compound, symmetry, case, method, remark, result
ordered inverse spinel zinc orthostannate, P4122, Fe-on-Sn substitution (Fe_{Sn}), HSE06, this charge state isn't settled, "distance from the Fe atom to its nearest neighbour, O (charge +2) 1.90 Å; displacement of the Fe atom from the lattice site (charge +2) 0.38 Å; distance from the Fe atom to its nearest neighbour, O (charge +1) 1.81 Å; displacement of the Fe atom from the lattice site (charge +1) 0.01 Å; distance from the Fe atom to its nearest neighbour, O (charge 0) 1.84 Å; displacement of the Fe atom from the lattice site (charge 0) 0.01 Å"
ordered Hf0.5Zr0.5O2, P-1, "Fe-on-Zr substitution (Fe_{Zr}), ordered alloy", DD-RSH-CAM, this charge state isn't settled, "distance from the Fe atom to its nearest neighbour, O (charge -1) 1.96 Å; displacement of the Fe atom from the lattice site (charge -1) 0.12 Å; distance from the Fe atom to its nearest neighbour, O (charge -2) 2.09 Å; displacement of the Fe atom from the lattice site (charge -2) 0.07 Å; distance from the Fe atom to its nearest neighbour, O (charge -3) 2.05 Å; displacement of the Fe atom from the lattice site (charge -3) 0.08 Å"
zirconia (ZrO2), P42/nmc, Fe-on-Zr substitution (Fe_{Zr}), HSE06, this charge state isn't settled, "distance from the Fe atom to its nearest neighbour, O (charge -2) 2.08 Å; displacement of the Fe atom from the lattice site (charge -2) 0.02 Å; distance from the Fe atom to its nearest neighbour, O (charge -4) 2.03 Å; displacement of the Fe atom from the lattice site (charge -4) 0.16 Å"